{"compound": "Tb2SnTe", "space_group": "R-3m", "method": "HSE06", "volume [Å³ per atom]": 30.2}
{"compound": "TiIrGe (100)", "space_group": "Pnma, No. 62", "method": "r²SCAN", "surface energy [J/m²]": 1.77}
{"compound": "SrScNi", "space_group": "Cmcm, No. 63", "method": "r²SCAN", "formation energy [eV per atom]": -0.16}
{"compound": "CrCu47Sn16", "space_group": "Cm", "method": "r²SCAN", "shear modulus [GPa]": 48, "Young's modulus [GPa]": 128}
{"compound": "LiGaI₃", "space_group": "P2₁/m, No. 11", "method": "r2SCAN+rVV10", "magnetic moment [μB per atom]": 0.00}
{"compound": "Sr₂Zn₅Si₃ (112)", "space_group": "P4mm, No. 99", "method": "r²SCAN", "adsorption energy of whole NH3 in r2SCAN [eV]": -0.82}
{"compound": "rocksaline MgMoN₂", "method": "r2SCAN+rVV10", "density [g/cm³]": 6.19, "cohesive energy [eV/atom]": 5.11, "states at Fermi level [per eV per atom]": 0.335}
{"compound": "Cu2ZnSiTe2Se2", "space_group": "C2", "method": "r2SCAN+rVV10", "magnetic moment [μB per atom]": 0.00}
{"compound": "Sr16Al24O48Se3Br", "space_group": "F-43m", "method": "r²SCAN", "density [g/cm³]": 3.20, "energy above competing phases [meV/atom]": 9, "cohesive energy [eV/atom]": 6.05, "states at Fermi level [per eV per atom]": 0.04}
{"compound": "Ba₂BiInSe₅", "space_group": "Cmc2₁, No. 36", "method": "HSE06", "calculated least direct gap [eV]": 2.09}
{"compound": "AlTi₄N₃ MAX phase", "method": "r²SCAN", "density [g/cm³]": 4.81, "energy above competing phases [meV/atom]": -22, "cohesive energy [eV/atom]": 6.22, "states at Fermi level [per eV per atom]": 0.15, "expt.": "density 4.76 g/cm³"}
{"compound": "AgNiPd2O6", "space_group": "Cmmm", "method": "r²SCAN", "density [g/cm³]": 7.24, "energy above competing phases [meV/atom]": 39, "cohesive energy [eV/atom]": 3.85, "states at Fermi level [per eV per atom]": 0.12}
{"compound": "AgCd₂GaS₄", "space_group": "Pmn2₁, No. 31", "method": "G0W0 from r2SCAN (with r2SCAN's spin-orbit coupling added)", "calculated least direct gap by G0W0 with spin-orbit coupling [eV]": 2.40, "calculated excess of the least direct gap over the band gap by G0W0 with spin-orbit coupling [eV]": 0.00}
{"compound": "Sb₃AsS₆", "space_group": "Pmc2₁, No. 26", "system": "temperature: 300, carriers: electrons, doping: 19", "method": "r²SCAN", "ratio of the best axis's peak power factor with electrons at 300 K by AMSET to the worst axis's at that doping": 8.7, "peak figure of merit with electrons at 300 K for an assumed lattice": 0.16, "electrons' deformation potential [eV]": 2.9, "electronic permittivity, as AMSET was given it": 11.5}
{"compound": "Hf4C3", "space_group": "R-3m", "system": "(10-17) surface", "method": "r²SCAN", "work function [eV]": 3.76}
{"compound": "InGa₂Te₃", "space_group": "C2/m, No. 12", "method": "HSE06", "magnetic moment [μB per atom]": 0.00}
{"compound": "Cu₂CdSiS₄", "space_group": "Pmn2₁, No. 31", "method": "r2SCAN+rVV10", "mean surface energy of the equilibrium shape [J/m²]": 0.55, "formation energy of a 5 nm particle [eV per atom]": -0.549}
{"compound": "Fe₅Co₆Al", "space_group": "Immm, No. 71", "method": "r²SCAN", "formation energy [eV per atom]": -0.28}
{"compound": "CuSbTe", "space_group": "C2/m, No. 12", "method": "r2SCAN+rVV10", "density [g/cm³]": 6.19, "energy above competing phases [meV/atom]": 99, "cohesive energy [eV/atom]": 3.10}
{"compound": "Ba4As3", "space_group": "I-43d", "method": "r²SCAN", "formation energy [eV per atom]": -1.30}
{"compound": "Zr₅AlSb₃ (101̄0)", "space_group": "P6₃/mcm, No. 193", "method": "the study of adsorption in BEEF-vdW (on RPBE's structures)", "spread of the adsorption energy of H over BEEF-vdW's ensemble [eV]": 0.08}
{"compound": "Li₃Tl", "space_group": "Fm3̄m, No. 225", "method": "RPBE", "adsorption energy of H by RPBE [eV]": -0.537, "adsorption energy of CO by RPBE [eV]": -0.53, "adsorption energy of H less that of CO by RPBE [eV]": 0.00}
{"compound": "MoPt", "space_group": "Pmma", "method": "r2SCAN+rVV10", "density [g/cm³]": 16.12, "energy above competing phases [meV/atom]": -59, "cohesive energy [eV/atom]": 6.42, "states at Fermi level [per eV per atom]": 0.68, "expt.": "MoPt (phase not stated): density 15.7 g/cm³ (approximate)"}
{"compound": "K₂GeSe₃", "space_group": "P1̄, No. 2", "method": "HSE06+D3", "calculated least direct gap [eV]": 2.85, "calculated band gap with spin-orbit coupling [eV]": 2.64, "density [g/cm³]": 3.65, "energy above competing phases [meV/atom]": -7, "expt.": "density 3.48 g/cm³ (triclinic, directly measured density)"}
{"compound": "NbBe₈Sn₇As₁₆", "space_group": "I4̄, No. 82", "method": "r2SCANh", "calculated band gap [eV]": 0.70}
{"compound": "Zr₂TiN (101̄0)", "space_group": "P6₃/mmc, No. 194", "method": "r²SCAN", "surface energy [J/m²]": 1.79}
{"compound": "MgAl₂SiN₄", "space_group": "I4̄2m, No. 121", "method": "r²SCAN", "calculated band gap [eV]": 3.80}
{"compound": "Cu2ZnGeTe4", "space_group": "I-4", "method": "r2SCAN+rVV10", "elongation of the equilibrium shape": 1.08, "flatness of the equilibrium shape": 1, "share of the equilibrium shape on its main form of face [%]": 26, "mean surface energy of the equilibrium shape [J/m²]": 0.55, "formation energy of a 5 nm particle [eV per atom]": -0.093, "sphericity of the equilibrium shape": 0.96}
{"compound": "Ca₄N₂S (010)", "space_group": "Pnma, No. 62", "method": "r2SCAN+rVV10", "semilocal ionisation energy [eV]": 2.86, "semilocal electron affinity [eV]": 0.46}
{"compound": "CuZr₃₂Te₃₁", "space_group": "Cm, No. 8", "method": "r²SCAN", "volume [Å³ per atom]": 24.6}
{"compound": "delafossite AgAlO₂", "space_group": "R3̄m, No. 166", "method": "HSE06", "remark": "or more", "least vertical distance from the electrons' band to the next, near its edge, in HSE06 [eV]": 3}
{"compound": "Ag₂HgSnTe₂S₂", "space_group": "C2, No. 5", "method": "a search for surface states (r2SCAN+rVV10)", "remark": "may differ on a face or cut of like energy; a learned potential puts a cut that couldn't be used 0.14 J/m² lower; a narrow gap among heavy atoms, without spin-orbit coupling", "calculated part of the gap that surface states fill [eV]": 0.19, "calculated reach of filled surface states into the gap [eV]": 0.19, "calculated reach of empty surface states into the gap [eV]": 0.00}